| formula | symmetry | case | functional | result |
|---|---|---|---|---|
| AlNiRh2 | Fm-3m, No. 225 | (110)-oriented surface, 4.2 Å thin film | DFT-LDA | average DOS within approximately ±0.2 eV of the Fermi level 1.417 states/eV per atom; spin polarization near the Fermi level -33.73 %; highest spin magnetic moment among all atomic sites 0.725 μB |
| Ni6Sc2Si | C2/m, No. 12 | (110)-oriented surface, 8.6 Å thin film | HSE06 hybrid DFT | calculated energy band gap 0.00 eV |